Within r2SCAN, the (10-10) surface of CuSb (P63/mmc) is found to have a DFT-r2SCAN adsorption energy of atomic hydrogen of 0.489 eV.
Within r2SCAN, the Nb (110) surface is found to have a DFT-r2SCAN adsorption energy of atomic hydrogen of -1.005 eV.
Hf₅Sn₃ (#193) was studied in r2SCAN (remark: −1.35 eV on another face), where its DFT-r2SCAN adsorption energy of atomic hydrogen equals -1.55 eV.
Within r2SCAN, the (001) surface of Mo2N (I41/amd) is found to have a DFT-r2SCAN adsorption energy of atomic hydrogen of -0.42 eV, an OH adsorption energy (r2SCAN) of -0.988 eV and a r²SCAN adsorption energy difference ΔE_H − ΔE_OH of 0.56 eV.
the Zr₁₀Ga₃Sb₃ (10-10) surface (#189) was studied in r2SCAN, where its DFT-r2SCAN adsorption energy of atomic hydrogen equals -1.045 eV.
Within r2SCAN, the KMo₃Se₃ (10-10) surface (#176) is found to have a DFT-r2SCAN adsorption energy of atomic hydrogen of 0.96 eV, a DFT-r2SCAN adsorption energy of atomic nitrogen of 2.08 eV and a r2SCAN-calculated ΔΔE_ads(H − N) of -1.122 eV.
the CuNi₉O₁₀ (2-21) surface (#2) was studied in r2SCAN, where its DFT-r2SCAN adsorption energy of atomic hydrogen equals 0.21 eV.
the Sr₄Rh (100) surface (#64) (slab: large) was studied in r2SCAN, where its DFT-r2SCAN adsorption energy of atomic hydrogen equals -0.698 eV.
the TaMoN (001) surface (#129) was studied in r2SCAN, where its DFT-r2SCAN adsorption energy of atomic hydrogen equals -0.41 eV, its OH adsorption energy (r2SCAN) equals -1.152 eV and its r²SCAN adsorption energy difference ΔE_H − ΔE_OH equals 0.74 eV.
Within r2SCAN, the Pd₅SnSe₂ (001) surface (#139) is found to have a DFT-r2SCAN adsorption energy of atomic hydrogen of 0.68 eV, an OOH adsorption energy (r2SCAN) of 4.878 eV and a r²SCAN adsorption energy difference ΔE_H − ΔE_OOH of -4.20 eV.
the Bi₂ZnO₄ (001) surface (#130) was studied in r2SCAN, where its DFT-r2SCAN adsorption energy of atomic hydrogen equals 0.44 eV, its DFT-r2SCAN adsorption energy of atomic chlorine equals 0.03 eV and its r2SCAN-calculated ΔΔE_ads(H − Cl) equals 0.42 eV.
Sb₃Te₂ (#166) was studied in r2SCAN, where its DFT-r2SCAN adsorption energy of atomic hydrogen equals -0.023 eV, its CO adsorption energy (r2SCAN) equals -0.06 eV and its r²SCAN adsorption energy difference ΔE_H − ΔE_CO equals 0.04 eV.